DFT results

formula & theory & remark & RA product [fΩ m²] & electron reflection coefficient R (mean) [%] & Landauer conductance per unit cross-sectional area [×10¹⁵ S/m²] \\
\hline
(30-34)[1-210] symmetrical tilt boundary in hexagonal close-packed zirconium & PBEsol + Landauer transport & the same calculation in r2SCAN missed its lab check & 2.84 & 61.3 & 0.2156 \\